Relaxed structures from a DFT study of Pt(CH3)2(CO)2 adsorbed on Si-terminated PtSi(011) (axes b < a < c) precovered with 2.5 H per nm²

They can include metastable forms and reference structures, such as a clean host or a free molecule. Learned potentials proposed many of the starting structures, and made any amorphous part.

A slab (C4H10O2Pt49Si48), relaxed in rev-vdW-DF2 with the first 48 atoms held:
113
Lattice="13.2958 0 0 -5.9615 11.8844 0 0 0 25" pbc="T T F"
Si 6.135 1.099 6
Si 12.101 1.52 6
Si 1.321 4.07 6
Si 7.286 4.491 6
Si -3.494 7.041 6
Si 2.472 7.462 6
Si 4.988 10.012 6
Si -2.342 10.433 6
Pt 3.877 0.831 6.859
Pt 8.06 2.352 6.859
Pt -0.938 3.802 6.859
Pt 3.245 5.323 6.859
Pt 7.544 6.773 6.859
Pt -1.569 8.294 6.859
Pt 2.729 9.744 6.859
Pt 6.912 11.265 6.859
Pt 10.164 0.376 7.21
Pt 1.167 1.826 7.21
Pt 5.35 3.347 7.21
Pt 9.648 4.797 7.21
Pt 0.535 6.318 7.21
Pt 4.834 7.768 7.21
Pt -4.279 9.289 7.21
Pt 0.019 10.739 7.21
Si 7.906 0.108 8.069
Si 10.422 2.658 8.069
Si 3.091 3.079 8.069
Si 5.607 5.629 8.069
Si -1.723 6.051 8.069
Si 0.793 8.601 8.069
Si 6.758 9.022 8.069
Si -4.021 11.572 8.069
Si 4.608 0.151 9.099
Si 7.124 2.701 9.099
Si -0.206 3.122 9.099
Si 2.31 5.672 9.099
Si 8.275 6.093 9.099
Si -2.505 8.643 9.099
Si 3.461 9.065 9.099
Si 5.977 11.615 9.099
Pt 0.567 0.984 9.958
Pt 4.866 2.433 9.958
Pt 9.049 3.955 9.958
Pt 0.051 5.405 9.958
Pt 4.234 6.926 9.958
Pt 8.533 8.376 9.958
Pt -0.58 9.897 9.958
Pt 3.719 11.347 9.958
Pt 6.934 0.468 10.288
Pt 11.182 1.962 10.268
Pt 2.131 3.439 10.264
Pt 6.357 4.933 10.257
Pt -2.688 6.404 10.256
Pt 1.56 7.913 10.255
Pt 5.793 9.386 10.266
Pt -3.263 10.873 10.263
Si -0.695 7.594 11.047
Si 2.857 1.297 11.114
Si 8.94 1.645 11.08
Si -1.959 4.27 11.123
Si 4.129 4.6 11.123
Si 6.497 7.237 11.101
Si 1.698 10.216 11.084
Si 7.785 10.564 11.078
Si -0.456 1.223 12.296
Si 5.529 1.602 12.287
Si 8.065 4.16 12.303
Si 0.712 4.588 12.299
Si 3.26 7.127 12.284
Si 9.16 7.567 12.291
Si -1.607 10.127 12.287
Si 4.367 10.541 12.298
Pt 0.903 6.904 12.947
Pt 1.539 2.399 13.039
Pt 5.737 3.915 13.027
Pt -3.951 9.891 13.039
Pt 10.514 0.968 13.067
Pt 10.024 5.369 13.073
Pt -1.83 7.826 13.095
Pt 5.207 8.348 13.098
Pt 2.423 9.317 13.144
Pt 0.367 11.265 13.133
Pt 3.583 0.416 13.212
Pt 7.828 1.855 13.162
Pt -1.232 3.406 13.225
Pt 3.02 4.835 13.207
Pt 7.226 6.341 13.173
Pt 6.669 10.814 13.165
Si 1.296 0.153 14.111
Si 9.784 3.113 14.131
Si 7.462 8.664 14.112
Si 0.143 8.967 14.111
Si 2.657 11.612 14.122
Si 3.821 2.69 14.165
Si -0.988 5.758 14.155
Si 4.959 6.076 14.153
H 1.021 0.308 15.574
H 9.463 3.26 15.585
H 7.741 8.459 15.568
H 2.962 11.388 15.572
H -2.782 8.247 16.016
H -2.312 9.969 15.97
C -0.704 6.377 16.07
Pt -0.112 8.453 16.401
C -2.127 9.006 16.466
C 1.771 7.98 16.624
O 2.868 7.729 16.834
H -0.474 11.099 16.874
O -0.914 5.748 17.06
H 1.242 10.702 17.217
C 0.204 10.361 17.318
H -2.366 9.113 17.537
H -0.035 10.233 18.385

A slab (C4H10O2Pt49Si48), relaxed in rev-vdW-DF2 with the first 48 atoms held:
113
Lattice="13.2958 0 0 -5.9615 11.8844 0 0 0 25" pbc="T T F"
Si 6.135 1.099 6
Si 12.101 1.52 6
Si 1.321 4.07 6
Si 7.286 4.491 6
Si -3.494 7.041 6
Si 2.472 7.462 6
Si 4.988 10.012 6
Si -2.342 10.433 6
Pt 3.877 0.831 6.859
Pt 8.06 2.352 6.859
Pt -0.938 3.802 6.859
Pt 3.245 5.323 6.859
Pt 7.544 6.773 6.859
Pt -1.569 8.294 6.859
Pt 2.729 9.744 6.859
Pt 6.912 11.265 6.859
Pt 10.164 0.376 7.21
Pt 1.167 1.826 7.21
Pt 5.35 3.347 7.21
Pt 9.648 4.797 7.21
Pt 0.535 6.318 7.21
Pt 4.834 7.768 7.21
Pt -4.279 9.289 7.21
Pt 0.019 10.739 7.21
Si 7.906 0.108 8.069
Si 10.422 2.658 8.069
Si 3.091 3.079 8.069
Si 5.607 5.629 8.069
Si -1.723 6.051 8.069
Si 0.793 8.601 8.069
Si 6.758 9.022 8.069
Si -4.021 11.572 8.069
Si 4.608 0.151 9.099
Si 7.124 2.701 9.099
Si -0.206 3.122 9.099
Si 2.31 5.672 9.099
Si 8.275 6.093 9.099
Si -2.505 8.643 9.099
Si 3.461 9.065 9.099
Si 5.977 11.615 9.099
Pt 0.567 0.984 9.958
Pt 4.866 2.433 9.958
Pt 9.049 3.955 9.958
Pt 0.051 5.405 9.958
Pt 4.234 6.926 9.958
Pt 8.533 8.376 9.958
Pt -0.58 9.897 9.958
Pt 3.719 11.347 9.958
Pt 6.94 0.466 10.288
Pt 11.189 1.963 10.268
Pt 2.124 3.44 10.268
Pt 6.364 4.933 10.259
Pt -2.686 6.396 10.251
Pt 1.557 7.908 10.252
Pt 5.793 9.383 10.26
Pt -3.269 10.878 10.258
Si 2.836 1.296 11.098
Si 8.947 1.645 11.081
Si -1.952 4.264 11.116
Si 4.126 4.61 11.111
Si 6.505 7.237 11.099
Si -0.701 7.594 11.061
Si 1.705 10.21 11.084
Si 7.781 10.564 11.107
Si -0.417 1.22 12.291
Si 5.545 1.59 12.299
Si 8.084 4.155 12.303
Si 0.75 4.571 12.294
Si 3.277 7.131 12.278
Si 9.192 7.55 12.292
Si -1.563 10.105 12.286
Si 4.399 10.547 12.299
Pt 0.925 6.895 12.944
Pt 5.744 3.907 13.013
Pt -3.918 9.874 13
Pt 10.539 0.974 13.055
Pt 1.567 2.393 13.112
Pt 10.05 5.356 13.071
Pt -1.802 7.824 13.14
Pt 5.227 8.353 13.092
Pt 2.453 9.319 13.142
Pt 3.583 0.393 13.165
Pt 7.845 1.855 13.172
Pt -1.198 3.398 13.214
Pt 3.047 4.854 13.22
Pt 7.243 6.333 13.17
Pt 6.688 10.828 13.216
Pt 0.392 11.264 13.156
Si 1.304 0.137 14.148
Si 3.84 2.708 14.113
Si 9.812 3.107 14.13
Si -0.954 5.725 14.13
Si 4.977 6.08 14.143
Si 7.475 8.662 14.091
Si 0.202 8.961 14.123
Si 2.691 11.616 14.12
H 4.13 2.51 15.566
H 9.485 3.264 15.583
H 7.727 8.488 15.551
H 2.997 11.411 15.572
C -0.576 6.314 15.994
H -3.216 6.948 16.088
H 1.876 7.795 16.099
Pt -0.863 8.397 16.167
H 1.723 9.549 16.448
H -3.583 8.639 16.543
C 1.273 8.561 16.599
C -2.873 7.815 16.665
C -1.306 10.225 16.667
O -0.271 5.666 16.953
O -1.64 11.271 16.995
H -2.808 7.544 17.732
H 1.209 8.346 17.677

A slab (C4H10O2Pt49Si48), relaxed in rev-vdW-DF2 with the first 48 atoms held:
113
Lattice="13.2958 0 0 -5.9615 11.8844 0 0 0 25" pbc="T T F"
Si 6.135 1.099 6
Si 12.101 1.52 6
Si 1.321 4.07 6
Si 7.286 4.491 6
Si -3.494 7.041 6
Si 2.472 7.462 6
Si 4.988 10.012 6
Si -2.342 10.433 6
Pt 3.877 0.831 6.859
Pt 8.06 2.352 6.859
Pt -0.938 3.802 6.859
Pt 3.245 5.323 6.859
Pt 7.544 6.773 6.859
Pt -1.569 8.294 6.859
Pt 2.729 9.744 6.859
Pt 6.912 11.265 6.859
Pt 10.164 0.376 7.21
Pt 1.167 1.826 7.21
Pt 5.35 3.347 7.21
Pt 9.648 4.797 7.21
Pt 0.535 6.318 7.21
Pt 4.834 7.768 7.21
Pt -4.279 9.289 7.21
Pt 0.019 10.739 7.21
Si 7.906 0.108 8.069
Si 10.422 2.658 8.069
Si 3.091 3.079 8.069
Si 5.607 5.629 8.069
Si -1.723 6.051 8.069
Si 0.793 8.601 8.069
Si 6.758 9.022 8.069
Si -4.021 11.572 8.069
Si 4.608 0.151 9.099
Si 7.124 2.701 9.099
Si -0.206 3.122 9.099
Si 2.31 5.672 9.099
Si 8.275 6.093 9.099
Si -2.505 8.643 9.099
Si 3.461 9.065 9.099
Si 5.977 11.615 9.099
Pt 0.567 0.984 9.958
Pt 4.866 2.433 9.958
Pt 9.049 3.955 9.958
Pt 0.051 5.405 9.958
Pt 4.234 6.926 9.958
Pt 8.533 8.376 9.958
Pt -0.58 9.897 9.958
Pt 3.719 11.347 9.958
Pt 6.94 0.466 10.277
Pt 11.18 1.967 10.27
Pt 2.121 3.445 10.268
Pt 6.368 4.929 10.266
Pt -2.691 6.404 10.251
Pt 1.55 7.909 10.254
Pt 5.798 9.381 10.261
Pt -3.271 10.876 10.264
Si 2.851 1.301 11.075
Si 8.943 1.631 11.103
Si -1.962 4.27 11.116
Si 4.126 4.615 11.081
Si 6.52 7.238 11.118
Si -0.708 7.601 11.059
Si 1.697 10.214 11.117
Si 7.786 10.55 11.09
Si -0.464 1.236 12.309
Si 5.503 1.634 12.306
Si 8.029 4.195 12.306
Si 0.706 4.593 12.283
Si 3.23 7.153 12.291
Si 9.157 7.585 12.285
Si -1.615 10.129 12.272
Si 4.338 10.585 12.282
Pt 10.015 5.378 13.046
Pt 0.895 6.916 12.961
Pt 5.186 8.374 13.019
Pt 10.509 0.998 13.11
Pt 1.537 2.402 13.061
Pt 5.7 3.941 13.071
Pt -1.839 7.848 13.123
Pt -3.959 9.905 13.068
Pt 0.349 11.302 13.102
Pt 3.557 0.417 13.161
Pt 7.808 1.879 13.171
Pt -1.229 3.42 13.23
Pt 3.015 4.851 13.16
Pt 7.232 6.372 13.229
Pt 2.422 9.343 13.204
Pt 6.645 10.821 13.154
Si 1.282 0.172 14.112
Si 3.791 2.716 14.127
Si 9.77 3.152 14.122
Si -0.993 5.756 14.131
Si 4.954 6.106 14.109
Si 7.446 8.668 14.117
Si 0.15 8.994 14.111
Si 2.65 11.627 14.16
H 0.989 0.286 15.575
H 4.055 2.518 15.587
H 9.432 3.304 15.571
H 4.647 6.3 15.561
C -0.615 6.374 15.987
H -3.242 6.779 16.087
Pt -1.029 8.442 16.103
H 1.74 8.012 16.24
H -3.777 8.482 16.197
C -3.025 7.756 16.535
H 1.452 9.763 16.522
C -1.573 10.25 16.585
C 1.058 8.751 16.676
O -0.249 5.762 16.946
O -1.924 11.281 16.941
H -3.061 7.676 17.633
H 0.93 8.557 17.751

A slab (C4H10O2Pt49Si48), relaxed in rev-vdW-DF2 with the first 48 atoms held:
113
Lattice="13.2958 0 0 -5.9615 11.8844 0 0 0 25" pbc="T T F"
Si 6.135 1.099 6
Si 12.101 1.52 6
Si 1.321 4.07 6
Si 7.286 4.491 6
Si -3.494 7.041 6
Si 2.472 7.462 6
Si 4.988 10.012 6
Si -2.342 10.433 6
Pt 3.877 0.831 6.859
Pt 8.06 2.352 6.859
Pt -0.938 3.802 6.859
Pt 3.245 5.323 6.859
Pt 7.544 6.773 6.859
Pt -1.569 8.294 6.859
Pt 2.729 9.744 6.859
Pt 6.912 11.265 6.859
Pt 10.164 0.376 7.21
Pt 1.167 1.826 7.21
Pt 5.35 3.347 7.21
Pt 9.648 4.797 7.21
Pt 0.535 6.318 7.21
Pt 4.834 7.768 7.21
Pt -4.279 9.289 7.21
Pt 0.019 10.739 7.21
Si 7.906 0.108 8.069
Si 10.422 2.658 8.069
Si 3.091 3.079 8.069
Si 5.607 5.629 8.069
Si -1.723 6.051 8.069
Si 0.793 8.601 8.069
Si 6.758 9.022 8.069
Si -4.021 11.572 8.069
Si 4.608 0.151 9.099
Si 7.124 2.701 9.099
Si -0.206 3.122 9.099
Si 2.31 5.672 9.099
Si 8.275 6.093 9.099
Si -2.505 8.643 9.099
Si 3.461 9.065 9.099
Si 5.977 11.615 9.099
Pt 0.567 0.984 9.958
Pt 4.866 2.433 9.958
Pt 9.049 3.955 9.958
Pt 0.051 5.405 9.958
Pt 4.234 6.926 9.958
Pt 8.533 8.376 9.958
Pt -0.58 9.897 9.958
Pt 3.719 11.347 9.958
Pt 6.941 0.466 10.285
Pt 11.189 1.962 10.272
Pt 2.123 3.44 10.268
Pt 6.362 4.933 10.258
Pt -2.682 6.4 10.259
Pt 1.564 7.91 10.253
Pt 5.792 9.384 10.265
Pt -3.271 10.877 10.258
Si -0.687 7.59 11.042
Si 2.838 1.296 11.096
Si 8.947 1.644 11.084
Si -1.952 4.266 11.126
Si 4.124 4.611 11.11
Si 6.5 7.238 11.099
Si 1.702 10.213 11.087
Si 7.778 10.565 11.11
Si -0.427 1.221 12.293
Si 5.545 1.587 12.3
Si 8.079 4.152 12.302
Si 0.738 4.571 12.3
Si 3.28 7.132 12.284
Si 9.179 7.548 12.282
Si -1.568 10.101 12.281
Si 4.399 10.542 12.306
Pt 0.926 6.891 12.943
Pt 5.74 3.906 13.011
Pt -3.918 9.87 12.995
Pt 10.535 0.969 13.062
Pt 1.563 2.393 13.105
Pt 10.039 5.356 13.074
Pt -1.809 7.804 13.095
Pt 5.224 8.351 13.11
Pt 2.443 9.317 13.146
Pt 0.384 11.259 13.15
Pt 3.582 0.392 13.166
Pt 7.843 1.851 13.173
Pt -1.206 3.402 13.224
Pt 3.04 4.853 13.218
Pt 7.236 6.334 13.169
Pt 6.691 10.825 13.226
Si 1.303 0.14 14.136
Si 3.838 2.708 14.109
Si 9.808 3.108 14.136
Si 4.972 6.071 14.143
Si 7.485 8.659 14.103
Si 0.167 8.946 14.111
Si 2.682 11.608 14.123
Si -0.963 5.743 14.158
H 4.122 2.515 15.564
H 9.48 3.263 15.588
H 7.792 8.47 15.554
H 2.987 11.386 15.573
H -2.746 8.217 16.029
H -2.285 9.941 15.964
C -0.673 6.361 16.07
Pt -0.077 8.435 16.402
C -2.093 8.983 16.469
C 1.806 7.958 16.622
O 2.901 7.7 16.835
H -0.439 11.081 16.879
O -0.884 5.734 17.061
H 1.278 10.683 17.215
C 0.241 10.342 17.32
H -2.331 9.101 17.539
H 0.006 10.214 18.387

A slab (C4H10O2Pt49Si48), relaxed in rev-vdW-DF2 with the first 48 atoms held:
113
Lattice="13.2958 0 0 -5.9615 11.8844 0 0 0 25" pbc="T T F"
Si 6.135 1.099 6
Si 12.101 1.52 6
Si 1.321 4.07 6
Si 7.286 4.491 6
Si -3.494 7.041 6
Si 2.472 7.462 6
Si 4.988 10.012 6
Si -2.342 10.433 6
Pt 3.877 0.831 6.859
Pt 8.06 2.352 6.859
Pt -0.938 3.802 6.859
Pt 3.245 5.323 6.859
Pt 7.544 6.773 6.859
Pt -1.569 8.294 6.859
Pt 2.729 9.744 6.859
Pt 6.912 11.265 6.859
Pt 10.164 0.376 7.21
Pt 1.167 1.826 7.21
Pt 5.35 3.347 7.21
Pt 9.648 4.797 7.21
Pt 0.535 6.318 7.21
Pt 4.834 7.768 7.21
Pt -4.279 9.289 7.21
Pt 0.019 10.739 7.21
Si 7.906 0.108 8.069
Si 10.422 2.658 8.069
Si 3.091 3.079 8.069
Si 5.607 5.629 8.069
Si -1.723 6.051 8.069
Si 0.793 8.601 8.069
Si 6.758 9.022 8.069
Si -4.021 11.572 8.069
Si 4.608 0.151 9.099
Si 7.124 2.701 9.099
Si -0.206 3.122 9.099
Si 2.31 5.672 9.099
Si 8.275 6.093 9.099
Si -2.505 8.643 9.099
Si 3.461 9.065 9.099
Si 5.977 11.615 9.099
Pt 0.567 0.984 9.958
Pt 4.866 2.433 9.958
Pt 9.049 3.955 9.958
Pt 0.051 5.405 9.958
Pt 4.234 6.926 9.958
Pt 8.533 8.376 9.958
Pt -0.58 9.897 9.958
Pt 3.719 11.347 9.958
Pt 6.946 0.469 10.264
Pt 11.181 1.964 10.26
Pt 2.132 3.44 10.264
Pt 6.367 4.934 10.259
Pt -2.682 6.411 10.264
Pt 1.553 7.906 10.26
Pt 5.799 9.383 10.262
Pt -3.262 10.879 10.257
Si 2.844 1.296 11.098
Si 8.942 1.643 11.108
Si -1.971 4.267 11.098
Si 4.128 4.613 11.11
Si 6.509 7.237 11.096
Si -0.686 7.585 11.105
Si 1.696 10.209 11.096
Si 7.793 10.558 11.106
Si -0.384 1.198 12.287
Si 5.567 1.609 12.302
Si 8.098 4.165 12.286
Si 0.753 4.581 12.302
Si 3.285 7.134 12.286
Si 9.233 7.553 12.297
Si -1.529 10.108 12.285
Si 4.421 10.526 12.299
Pt 10.566 0.953 13.011
Pt 5.752 3.92 13.011
Pt 0.94 6.893 13.011
Pt -3.874 9.868 12.999
Pt 1.579 2.402 13.105
Pt 10.058 5.375 13.104
Pt 5.244 8.346 13.1
Pt 0.433 11.314 13.105
Pt 3.601 0.396 13.161
Pt 7.868 1.891 13.22
Pt -1.216 3.369 13.163
Pt 3.054 4.861 13.221
Pt 7.264 6.335 13.157
Pt -1.762 7.831 13.213
Pt 2.456 9.31 13.158
Pt 6.719 10.808 13.22
Si 1.331 0.135 14.135
Si 3.851 2.708 14.109
Si 9.81 3.108 14.137
Si -0.966 5.681 14.107
Si 4.998 6.079 14.143
Si 7.518 8.651 14.088
Si 0.187 9.048 14.128
Si 2.704 11.623 14.107
H 4.135 2.521 15.565
H -0.687 5.504 15.566
H 7.854 8.459 15.551
H 2.989 11.435 15.562
H -2.606 9.384 16.057
H -1.806 8.048 16.929
C -2.509 8.886 17.035
H -4.096 10.934 17.128
O 9.775 5.421 17.246
C 9.386 6.487 17.408
Pt 8.857 8.327 17.656
H -2.099 9.608 17.755
H 7.542 10.72 17.76
C -4.708 10.403 17.871
C 7.062 8.094 18.331
O 6.002 8.026 18.761
H -4.362 10.691 18.875
